Calculated properties

According to PBE+D3(BJ), Hg2AsBr (R3m) has a D<sub>calc</sub> of 7.256 g cm⁻³, a mean nearest-neighbour distance of 2.660 angstrom, a cell length a of 4.496 angstrom, a cell parameter along the c axis of 21.81 angstrom and an avg. NN distance at the Br site (4 neighbors) of 3.011 angstrom.
At the DFT-PBEsol level, tetragonal KScTi<sub>2</sub>O<sub>6</sub> (P4/mmm) shows a D<sub>calc</sub> of 4.067 g cm⁻³, a mean nearest-neighbour distance of 2.061 angstrom, a cell length a of 5.473 angstrom, a cell parameter along the c axis of 3.759 angstrom and an avg. NN distance at the Sc site (12 neighbors) of 2.636 angstrom.
According to DFT-PBE, purple plague (AuAl<sub>2</sub>) (Fm-3m) has a D<sub>calc</sub> of 7.501 g cm⁻³, a mean nearest-neighbour distance of 2.623 angstrom, a cell length a of 6.057 angstrom and an avg. NN distance at the Au site (8 neighbors) of 2.623 angstrom. When it is measured, the density is 7.5 g/cm³ (C1) and a = 5.99 Å (C1 (fluorite or antifluorite type)).
According to DFT-PBEsol, tetragonal K<sub>4</sub>HF<sub>3</sub> (P4/mmm) has a D<sub>calc</sub> of 2.311 g cm⁻³, a mean nearest-neighbour distance of 2.655 angstrom, a cell length a of 3.790 angstrom, a cell parameter along the c axis of 10.72 angstrom and an avg. NN distance at the F site (6 neighbors) of 2.675 angstrom.
At the DFT-PBE level, orthorhombic Pb<sub>2</sub>ZnSe<sub>3</sub> (Immm) shows a D<sub>calc</sub> of 7.482 g cm⁻³, a mean nearest-neighbour distance of 2.828 angstrom, a cell length a of 4.096 angstrom, a b lattice parameter of 6.122 angstrom, a cell parameter along the c axis of 12.68 angstrom and an avg. NN distance at the Zn site (6 neighbors) of 2.818 angstrom.
According to DFT-PBE, monoclinic TiSi<sub>3</sub>O<sub>8</sub> (C2/m) has a D<sub>calc</sub> of 4.147 g cm⁻³, a mean nearest-neighbour distance of 1.799 angstrom, a cell length a of 8.632 angstrom, a b lattice parameter of 5.560 angstrom, a cell parameter along the c axis of 4.341 angstrom and a β (conventional cell) of 90.84 °.
According to DFT-PBE, cubic Na (elemental sodium) (Im-3m) has a D<sub>calc</sub> of 1.031 g cm⁻³, a mean nearest-neighbour distance of 3.637 angstrom, a cell length a of 4.199 angstrom and an avg. NN distance at the Na site (8 neighbors) of 3.637 angstrom. In the lab, it shows a density of 0.97 g/cm³ (β, bcc, 293 K) and a = 4.3 Å (298 K).
At the DFT-PBE level, zinc-blende gallium(III) nitride (F-43m) (+0.75% biaxial strain parallel to (001)) shows a D<sub>calc</sub> of 5.868 g cm⁻³, a mean nearest-neighbour distance of 1.974 angstrom, a shortest bond length from N to its first coordination sphere of 1.974 angstrom, a longest center-to-vertex distance in the N coordination polyhedron of 1.974 angstrom and a relative change in the (001) interplanar spacing of -0.783 %. As measured, unstrained GaN (zincblende, F-43m) has a density of 6.095 g/cm³.